Relaxed structures from a DFT study of interstitial H in amorphous Sn-Zn oxide (Sn:Zn = 1:1)

They can include metastable forms and reference structures, such as a clean host or a free molecule. Learned potentials proposed many of the starting structures, and made any amorphous part.

A periodic cell (HO93Sn31Zn31, charge -1), relaxed in HSE06:
156
Lattice="12.4206 0 0 0 12.4206 0 0 0 12.4206" pbc="T T T"
O 3.265 2.084 0.106
Zn 6.468 11.093 0.149
Zn 11.983 9.803 0.234
O 8.409 10.732 0.157
Sn 2.713 5.561 0.274
Zn 11.484 6.734 0.282
Zn 8.699 8.565 0.261
O 1.173 4.181 0.356
O 4.687 6.191 0.411
O 10.935 11.643 0.539
O 3.024 9.124 0.634
Zn 2.762 11.159 0.613
O 11.241 2.295 1.186
Sn 12.301 0.54 1.305
Sn 5.433 4.552 1.335
O 11.337 5.206 1.426
O 8.248 5.349 1.473
O 6.988 8.293 1.504
O 8.427 1.022 1.638
O 1.909 6.657 1.743
O 9.86 7.555 1.728
O 1.211 11.521 1.723
Zn 9.346 2.665 1.78
O 3.365 4.288 1.902
Zn 9.248 11.642 1.862
Zn 6.525 1.075 2.023
Sn 0.069 3.694 1.958
O 11.845 9.376 2.128
O 6.331 11.343 2.055
O 3.731 0.182 2.178
O 1.21 1.982 2.152
Sn 3.26 2.124 2.22
O 5.311 2.677 2.156
Sn 2.815 8.361 2.429
Sn 9.856 5.681 2.633
Zn 7.044 6.741 2.708
Zn 7.081 9.594 2.994
O 5.916 5.227 3.074
O 11.51 12.35 3.106
O 9.079 10.067 3.183
O 9.891 3.738 3.262
Sn 0.312 10.71 3.338
Zn 2.557 5.536 3.417
Sn 10.519 8.538 3.39
O 3.859 9.943 3.394
Sn 4.948 11.63 3.469
O 0.666 4.44 3.633
O 3.77 7.112 3.584
O 1.548 9.075 3.834
O 11.255 6.671 3.854
O 5.64 0.996 4.12
Zn 5.702 3.594 4.131
O 8.519 5.909 4.19
O 2.832 2.234 4.326
O 6.772 7.934 4.339
O 8.777 12.377 4.506
O 7.405 2.884 4.553
O 6.39 10.696 4.573
O 11.423 9.852 4.659
O 1.451 11.624 4.722
Zn 10.569 0.557 4.77
Zn 1.157 1.122 4.89
Zn 4.933 7.629 4.959
Sn 8.902 4.026 5.056
Zn 7.351 1.028 5.199
O 9.399 8.425 5.226
Sn 2.792 10.12 5.204
O 11.807 1.839 5.295
O 2.032 5.541 5.338
Sn 12.37 5.543 5.253
Sn 9.101 10.531 5.276
Zn 4.254 1.336 5.496
O 4.088 11.7 5.526
O 4.42 3.971 5.582
O 10.711 4.559 5.734
Sn 7.808 7.069 5.831
Sn 2.387 3.679 6.108
O 4.407 9.172 6.138
Zn 12.262 9.19 6.233
O 10.476 11.61 6.317
O 5.777 6.596 6.453
O 12.144 7.144 6.528
Sn 5.82 10.789 6.498
O 9.193 2.659 6.614
O 8.135 5.147 6.602
O 1.796 1.776 6.694
O 0.474 4.045 6.747
O 1.677 9.456 6.692
O 7.769 10.183 6.697
O 6.551 0.28 6.899
Sn 11.255 2.831 6.945
Sn 5.05 4.941 7.272
O 4.249 1.566 7.437
Zn 10.378 7.678 7.373
O 8.442 7.625 7.63
O 6.349 3.5 7.686
O 3.201 4.252 7.867
Zn 1.076 7.337 7.947
O 11.187 9.497 7.895
O 2.995 6.998 7.991
Zn 4.278 8.392 8.005
Sn 2.566 0.715 8.164
O 11.016 1.197 8.214
Sn 8.355 3.85 8.16
Sn 11.199 11.531 8.167
O 5.749 9.839 8.35
Sn 6 1.539 8.424
O 0.887 11.926 8.413
O 10.402 3.994 8.535
Zn 8.006 9.716 8.545
Zn 1.89 10.149 8.511
O 3.466 11.393 8.463
Zn 9.288 0.916 9.102
O 7.856 2.096 9.089
O 4.96 5.627 9.217
O 0.832 5.72 9.197
O 10.597 6.94 9.213
O 9.161 11.342 9.165
Sn 2.878 5.597 9.414
O 0.898 8.7 9.417
Zn 8.517 7.11 9.62
O 5.676 0.04 9.781
O 7.928 4.994 9.788
Sn 11.456 5.157 9.789
Zn 11.425 8.662 9.945
H 8.164 8.852 9.892
O 3.451 9.159 9.853
O 2.475 1.415 10.021
O 5.205 2.561 10.04
Sn 4.763 10.652 9.995
O 11.522 11.303 10.132
Zn 5.878 4.363 10.309
O 12.21 3.376 10.557
Zn 0.821 12.076 10.564
O 2.929 4.279 10.955
O 9.584 0.848 11.089
O 2.643 6.795 11.109
Sn 1.96 8.674 11.199
Sn 9.815 11.228 11.2
Sn 4.597 1.155 11.293
Sn 1.616 2.747 11.334
O 10.382 5.593 11.432
O 5.835 9.681 11.415
Zn 10.819 2.378 11.525
O 7.815 7.037 11.549
O 10.293 9.25 11.467
O 1.284 10.521 11.632
O 3.888 11.735 11.555
O 0.505 1.112 11.865
Sn 8.419 5.091 11.895
Zn 8.001 1.537 12.021
O 0.208 7.996 11.978
O 6.51 4.206 12.128
O 9.075 3.201 12.196
Zn 5.984 7.878 12.255
O 6.253 0.813 12.381
